Simulation summary

reaction of adsorbed cyclo[CCH(O)CH2CH2CHCHCH2CH2] with adsorbed O to adsorbed cyclo[CCH(O)CH2CH2CCHCH2CH2] and OH on Ir(100); optB88-vdW//rev-vdW-DF2 (remark: not checked against measurements); ΔE_rxn (species adsorbed separately): -0.58 eV
H2O2* dissociation to 2 OH* on the Mo(110) surface covered with 12.5 CO per nm², surface cell area 1.12 nm²; optB88-vdW//rev-vdW-DF2 (remark: not checked against measurements); ΔE_rxn (species adsorbed separately): -4.67 eV
CHCHCHCHCH* → CHCHCHCHC* + H* on Pt(111); optB88-vdW//rev-vdW-DF2 (remark: not checked against measurements); ΔE_rxn (species adsorbed separately): 0.00 eV
non-crystalline Nb2O5, reaction Nb-O + H2 → Nb-H + H-O of one molecule with one Nb-O bond, search over bonds of this kind, lowest result; rev-vdW-DF2 on r2SCAN+rVV10 geometries (remark: the same calculation in r2SCAN+rVV10 missed its lab check on reaction energies; a learned potential made the glass; the search is unsure in glasses with a metal; reducing the cations instead may be far more favourable; the attacked bond doesn't fully break); ΔE_rxn (vs. free molecule + empty glass, negative = favourable): -0.24 eV
SiH2CH3* → CH3* + SiH2* step on the Si-terminated ZrSi2(021) slab (bulk axes ordered c < a < b); optB88-vdW//rev-vdW-DF2 (remark: not checked against measurements); ΔE_rxn (species adsorbed separately): -0.10 eV
Hf(NH3)Cl4(a) → HfCl4(a) + NH3(a), HfN(100), Hf/N termination; RPBE//rev-vdW-DF2 (remark: this method puts whole depositions too far uphill); ΔE_rxn (species adsorbed separately): 0.19 eV
porous low-k organosilicate glass (SiCOH) with two methyl groups per three Si atoms (simulated as Si27C18O45H54), reaction Si-O + CH3OH → Si-OCH3 + H-O of one molecule with one Si-O bond, search over bonds of this kind, lowest result; PBE0-D3(BJ) on r2SCAN+rVV10 geometries (remark: the same calculation in r2SCAN+rVV10 missed its lab check on reaction energies; the glass is a bond-switching model); ΔE_rxn (vs. free molecule + empty glass, negative = favourable): -0.45 eV
SiH4* → SiH3* + H* on Si/Ti-terminated Ti5Si3(0001); RPBE//rev-vdW-DF2 (remark: not checked against measurements; the program warned about an electronic state); ΔE_rxn (species adsorbed separately): -0.98 eV